Calculated properties

We ran r²SCAN on Y2PdGe3 (P6/mmm, no. 191) and found that its colour CIELAB (L*) is 77, its colour CIELAB (a*) is 0.00, its colour CIELAB (b*) is 3 and its colour CIELAB (C*) is 3.
We ran r²SCAN on BaMgAu2Sn (I-4m2, no. 119) and found that its colour CIELAB (L*) is 82, its colour CIELAB (a*) is -2, its colour CIELAB (b*) is 9 and its colour CIELAB (C*) is 9.
When Ca2IrPtN (P4/mmm, no. 123) is calculated with r²SCAN, the colour CIELAB (L*) is 81, the colour CIELAB (a*) is -1, the colour CIELAB (b*) is 3 and the colour CIELAB (C*) is 3.
We ran r²SCAN on HoIr2Si2 (P4/nmm) and found that its colour CIELAB (L*) is 76, its colour CIELAB (a*) is 2, its colour CIELAB (b*) is 4 and its colour CIELAB (C*) is 5.
When Nb2InC MAX phase is calculated with r²SCAN, the colour CIELAB (L*) is 74, the colour CIELAB (a*) is 2, the colour CIELAB (b*) is -5 and the colour CIELAB (C*) is 6.
We ran r²SCAN on ScCuZnIn (F-43m, no. 216) and found that its colour CIELAB (L*) is 80, its colour CIELAB (a*) is 2, its colour CIELAB (b*) is 7 and its colour CIELAB (C*) is 7.
We ran r²SCAN on Ca2YMgO (P4/mmm, no. 123) and found that its colour CIELAB (L*) is 74, its colour CIELAB (a*) is -1, its colour CIELAB (b*) is -2 and its colour CIELAB (C*) is 2.
When pyrochlore Eu2Pt2O7 is calculated with r²SCAN, the colour CIELAB (L*) is 56, the colour CIELAB (a*) is 0.00, the colour CIELAB (b*) is -6 and the colour CIELAB (C*) is 6.
We ran r²SCAN on YRhPd2B (P4/mmm, no. 123) and found that its colour CIELAB (L*) is 78, its colour CIELAB (a*) is -4, its colour CIELAB (b*) is 2 and its colour CIELAB (C*) is 4.
When Ba3AgAs4 (Immm, no. 71) is calculated with r2SCAN+rVV10, the colour CIELAB (L*) is 63, the colour CIELAB (a*) is 8, the colour CIELAB (b*) is 0.00 and the colour CIELAB (C*) is 8.
We ran r²SCAN on HfZrIn (I4mm) and found that its colour CIELAB (L*) is 78, its colour CIELAB (a*) is 1, its colour CIELAB (b*) is -2 and its colour CIELAB (C*) is 2.
We ran r²SCAN on NiCu5Ge2 (Pbam, no. 55) and found that its colour CIELAB (L*) is 83, its colour CIELAB (a*) is 1, its colour CIELAB (b*) is 14 and its colour CIELAB (C*) is 14.
When CaNiSi2 (P63/mmc, no. 194) is calculated with r²SCAN, the colour CIELAB (L*) is 70, the colour CIELAB (a*) is 3, the colour CIELAB (b*) is 5 and the colour CIELAB (C*) is 6.
When La2Pd3GaAl4 (P-4m2, no. 115) is calculated with r²SCAN, the colour CIELAB (L*) is 80, the colour CIELAB (a*) is -1, the colour CIELAB (b*) is 5 and the colour CIELAB (C*) is 5.
When Cu3SnO4 (I-42m, no. 121) is calculated with r2SCAN+U, the colour CIELAB (L*) is 41, the colour CIELAB (a*) is 0.00, the colour CIELAB (b*) is 1 and the colour CIELAB (C*) is 1.
When LaPd2Zn5 (Immm) is calculated with r²SCAN, the colour CIELAB (L*) is 88, the colour CIELAB (a*) is 0.00, the colour CIELAB (b*) is 7 and the colour CIELAB (C*) is 7.
We ran r²SCAN on CeNi2Al5 (Immm) and found that its colour CIELAB (L*) is 78, its colour CIELAB (a*) is 0.00, its colour CIELAB (b*) is 1 and its colour CIELAB (C*) is 1.
We ran r²SCAN on SrLa2Ag2Al7 (R-3m, no. 166) and found that its colour CIELAB (L*) is 83, its colour CIELAB (a*) is -1, its colour CIELAB (b*) is 1 and its colour CIELAB (C*) is 2.
We ran r²SCAN on Sc2IrAuGa4 (Amm2, no. 38) and found that its colour CIELAB (L*) is 77, its colour CIELAB (a*) is 3, its colour CIELAB (b*) is 2 and its colour CIELAB (C*) is 4.
We ran r²SCAN on Ni5Pt (P4/mmm, no. 123) and found that its colour CIELAB (L*) is 87, its colour CIELAB (a*) is 1, its colour CIELAB (b*) is 0.00 and its colour CIELAB (C*) is 1.
When ScPdCuIn (F-43m) is calculated with r²SCAN, the colour CIELAB (L*) is 72, the colour CIELAB (a*) is 13, the colour CIELAB (b*) is 17 and the colour CIELAB (C*) is 22.
When Hf2AuIn (P4/mmm, no. 123) is calculated with r²SCAN, the colour CIELAB (L*) is 73, the colour CIELAB (a*) is 6, the colour CIELAB (b*) is 2 and the colour CIELAB (C*) is 6.
When ScAsSe (I4/mmm, no. 139) is calculated with r²SCAN, the colour CIELAB (L*) is 74, the colour CIELAB (a*) is -4, the colour CIELAB (b*) is 3 and the colour CIELAB (C*) is 5.
We ran r²SCAN on Sc5RuZn4 (P4/mmm) and found that its colour CIELAB (L*) is 73, its colour CIELAB (a*) is 3, its colour CIELAB (b*) is 0.00 and its colour CIELAB (C*) is 3.
When BaNi2Ga2 (Fddd, no. 70) is calculated with r²SCAN, the colour CIELAB (L*) is 73, the colour CIELAB (a*) is 2, the colour CIELAB (b*) is 4 and the colour CIELAB (C*) is 4.
We ran r²SCAN on Cr2N (I41/amd, no. 141) and found that its colour CIELAB (L*) is 73, its colour CIELAB (a*) is -4, its colour CIELAB (b*) is 3 and its colour CIELAB (C*) is 5.
We ran r²SCAN on SrZn2Ge2 (P4/nmm, no. 129) and found that its colour CIELAB (L*) is 75, its colour CIELAB (a*) is -1, its colour CIELAB (b*) is -7 and its colour CIELAB (C*) is 7.
When Mg3Sc2TaN6 (C2/m, no. 12) is calculated with r²SCAN, the colour CIELAB (L*) is 48, the colour CIELAB (a*) is 2, the colour CIELAB (b*) is -11 and the colour CIELAB (C*) is 11.
When Sr2AgAu4Sb3 (P-4m2, no. 115) is calculated with r2SCAN+rVV10, the colour CIELAB (L*) is 76, the colour CIELAB (a*) is -1, the colour CIELAB (b*) is -1 and the colour CIELAB (C*) is 1.
We ran r²SCAN on SrPt2Zn2 (I4/mmm, no. 139) and found that its colour CIELAB (L*) is 76, its colour CIELAB (a*) is -2, its colour CIELAB (b*) is -2 and its colour CIELAB (C*) is 3.
When Sc2Hf2Zr3 (C2/m, no. 12) is calculated with r²SCAN, the colour CIELAB (L*) is 79, the colour CIELAB (a*) is 0.00, the colour CIELAB (b*) is 0.00 and the colour CIELAB (C*) is 0.00.
When ZnSnAs2 (R3m) is calculated with r2SCAN+rVV10, the colour CIELAB (L*) is 67, the colour CIELAB (a*) is 1, the colour CIELAB (b*) is 0.00 and the colour CIELAB (C*) is 1.